r2SCAN predicts that Fe2AgMg3 (space group P4/mmm) has a density of states within about 0.2 eV of the Fermi level of 0.530 states/eV per atom, a spin polarisation near the Fermi level of -42.36 % and a largest spin moment on one atom of 2.784 μB.